First-principles data

Measurements on Cu2In (P63/mmc) find a = 4.278, c = 5.249 Å (Ni2In type). DFT-PBE predicts that eta-Cu2In (space group #194) has a lattice constant a of 4.478 Å, a lattice constant c of 5.374 Å, a density of 8.610 g/cm³ and a mean distance to the nearest neighbour of 2.619 Å.
DFT-PBE gives TiTaO4 (space group I-4m2) (+2% uniaxial strain along [100], other dimensions held) a calculated band gap of 0.00 eV.